| Crystal | Space group | System | Functional | Remark | Result | lab value |
|---|---|---|---|---|---|---|
| Ge2N2O | Cmc21 | +2% uniaxial strain along [010] | DFT (PBEsol) | - | lowest optical phonon frequency at Γ (imaginary shown as negative) 138.7 1/cm; one-third of the trace of the high-frequency dielectric tensor 4.102; static refractive index n(0) averaged over directions 2.025 | Ge2N2O (phase not stated): refractive index 1.8 (film, GeO2 layer nitrided by long ammonia anneal) |
| K2GeF6 | P-3m1 | +1.2% biaxial strain in the (0001) plane | DFT (PBEsol) | - | lowest optical phonon frequency at Γ (imaginary shown as negative) 63.97 1/cm; one-third of the trace of the high-frequency dielectric tensor 2.088; static refractive index n(0) averaged over directions 1.445; Δn (ne − no) -0.015 | unstrained K2GeF6 (P-3m1): refractive index 1.383 (single crystal, at 589 nm, in the basal plane) |
| InNiIrMg | F-43m | - | DFT (PBEsol) | - | lowest optical phonon frequency at Γ (imaginary shown as negative) 132.6 1/cm | - |
| SnFe10Ge | C2/m | - | SevenNet-l3i5 (machine-learned potential) | - | lowest optical phonon frequency at Γ (imaginary shown as negative) 25.21 1/cm | - |
| CuAgAsO3 | Pc | - | DFT (PBEsol) | - | lowest optical phonon frequency at Γ (imaginary shown as negative) 41.85 1/cm | - |
| AgWBa2O6 | C2/m | - | PET-OMat-S (machine-learned potential) | - | lowest optical phonon frequency at Γ (imaginary shown as negative) 57.10 1/cm | - |
| C6H11NS5 | P1 | - | rVV10 | - | lowest optical phonon frequency at Γ (imaginary shown as negative) 38.90 1/cm | - |
| CO2 | P42/mnm | - | r2SCAN+rVV10 | - | lowest optical phonon frequency at Γ (imaginary shown as negative) 108.6 1/cm | - |
| BaCa3S4 | P4/mmm | - | SevenNet-l3i5 (machine-learned potential) | - | lowest optical phonon frequency at Γ (imaginary shown as negative) 55.92 1/cm | - |
| half-Heusler BiNiY | F-43m | -2% biaxial strain in the (001) plane | DFT (r2SCAN) | - | lowest optical phonon frequency at Γ (imaginary shown as negative) 146.1 1/cm | - |
| SnO2 | I-42d | - | DFT (PBEsol) | - | lowest optical phonon frequency at Γ (imaginary shown as negative) 109.4 1/cm; one-third of the trace of the high-frequency dielectric tensor 3.028; static refractive index n(0) averaged over directions 1.740; Δn (ne − no) 0.001 | SnO2 (P42/mnm): refractive index 2.09 (at 589 nm); SnO2 (cassiterite, P42/mnm): size of the birefringence 0.1 (single crystal, natural gem); SnO2 (rutile, P42/mnm): electronic permittivity 4 |
| AgTi3 | Pm-3m | - | BLYP | - | lowest optical phonon frequency at Γ (imaginary shown as negative) 130.9 1/cm | - |
| AuMn4C2As | P-6m2 | - | hybrid DFT (HSE06) | doubtful | lowest optical phonon frequency at Γ (imaginary shown as negative) 63.53 1/cm | - |
| AlRu6Ti5 | Immm | - | DFT (PBEsol) | - | lowest optical phonon frequency at Γ (imaginary shown as negative) 140.1 1/cm | - |
| Mg2PbS3 | P3m1 | - | MACE-MPA-0 (machine-learned potential) | - | lowest optical phonon frequency at Γ (imaginary shown as negative) 25.27 1/cm | - |
| Ni4PdTi | F-43m | - | DFT (PBEsol) | - | lowest optical phonon frequency at Γ (imaginary shown as negative) 111.0 1/cm | - |
| GaLiSTe | Cc | - | DFT (PBEsol) | - | lowest optical phonon frequency at Γ (imaginary shown as negative) 59.95 1/cm; one-third of the trace of the high-frequency dielectric tensor 6.597; static refractive index n(0) averaged over directions 2.568 | - |
| Sn4Pb | P-3m1 | - | WC | - | lowest optical phonon frequency at Γ (imaginary shown as negative) 10.82 1/cm | - |
| Ga2PtNiZr8 | P422 | - | MACE-MPA-0 (machine-learned potential) | - | lowest optical phonon frequency at Γ (imaginary shown as negative) 76.79 1/cm | - |
| CuCsAs | C2/m | - | DFT (PBEsol) | - | lowest optical phonon frequency at Γ (imaginary shown as negative) 33.53 1/cm | - |
| Co8W | I4/mmm | - | DFT (PBEsol) | - | lowest optical phonon frequency at Γ (imaginary shown as negative) 138.9 1/cm | - |
| Zr7Mn2 | C2/m | - | PET-OMat-S (machine-learned potential) | - | lowest optical phonon frequency at Γ (imaginary shown as negative) 50.44 1/cm | - |
| Al3GaSbAs3 | P3m1 | - | PET-OMAD-S (machine-learned potential) | - | lowest optical phonon frequency at Γ (imaginary shown as negative) 46.15 1/cm | - |
| Ag5MgSr | I-4m2 | - | PET-MAD-S 1.6 (machine-learned potential) | - | lowest optical phonon frequency at Γ (imaginary shown as negative) 67.62 1/cm | - |
| antiperovskite SnBa3O | Pm-3m | -1.5% uniaxial strain along [001] | WC | - | lowest optical phonon frequency at Γ (imaginary shown as negative) 42.17 1/cm | - |
| TlCs2Br3 | Immm | - | DFT (r2SCAN) | - | lowest optical phonon frequency at Γ (imaginary shown as negative) -28.14 1/cm | - |
| Zn4AuPt3 | P4/mmm | - | MACE-MPA-0 (machine-learned potential) | - | lowest optical phonon frequency at Γ (imaginary shown as negative) 39.33 1/cm | - |
| Ti4VGe3 | I4/mcm | - | PET-OMAD-S (machine-learned potential) | - | lowest optical phonon frequency at Γ (imaginary shown as negative) 104.4 1/cm | - |
| Bi2STeH2 | P-3m1 | - | SevenNet-l3i5 (machine-learned potential) | - | lowest optical phonon frequency at Γ (imaginary shown as negative) -54.25 1/cm | - |
| AgPdK5O2 | P4/mmm | - | MACE-MPA-0 (machine-learned potential) | - | lowest optical phonon frequency at Γ (imaginary shown as negative) 42.84 1/cm | - |
| SnCdP2 | P-4m2 | - | DFT (PBEsol) | - | lowest optical phonon frequency at Γ (imaginary shown as negative) 55.97 1/cm; spectral reflectance at 589 nm 32.54 %; RI at 589 nm 3.455; extinction coefficient at 589 nm 0.800; RI at 193 nm 1.178; extinction coefficient at 193 nm 2.505 | SnCdP2 (chalcopyrite, I-42d): refractive index 3.1 (at 1600 nm) |
| TiMnSc2O6 | R3 | - | rigid-ion Morse (force field) | - | lowest optical phonon frequency at Γ (imaginary shown as negative) 166.5 1/cm | - |